Calculated properties

Formula & System & Functional & Remark & Arrhenius activation energy of molecular desorption at 250 °C [eV] & Decadic logarithm of the molecular desorption rate constant in s⁻¹ at 150 °C & Decadic logarithm of the molecular desorption rate constant in s⁻¹ at 250 °C & Decadic logarithm of the molecular desorption rate constant in s⁻¹ at 350 °C \\
\hline
non-crystalline HfO₂ with 6.7 surface OH groups per square nanometer & trichloro(cyclopentadienyl)hafnium adsorbed on a full inhibitor layer of (dimethylamino)trimethylsilane (bound by SiMe3(NMe2) + H* → SiC3H9* + C2H7N; 2.5 per nm²), less one molecule per cell,, simulation cell cross-section 1.19 nm² & transition-state theory on rev-vdW-DF2//r2SCAN+rVV10 & not checked against measurements; one patch of a glass that a learned potential made; with estimated vibrations & 0.98 & 8.2 & 10.5 & 12.0 \\